hexagonal ordered Cs0.5Rb0.5YO2 (space group P-6m2, #187) by PBEsol → atomic volume 17.3 Å^3/atom
HgTe (space group F-43m), +2% uniaxial strain along [111] by r²SCAN → lattice parameter a 6.593 Å, mass per unit volume 7.608 g/cc, average distance from each atom to its closest neighbor 2.853 Å, minimum first-shell distance around Hg 2.853 Å, distance from Hg to its farthest first-shell neighbor 2.863 Å, strain averaged over the two transverse directions -0.560 %; vs expt.: unstrained HgTe (F-43m): density = 8.17 g/cm³; unstrained HgTe (zincblende, F-43m): a = 6.434 Å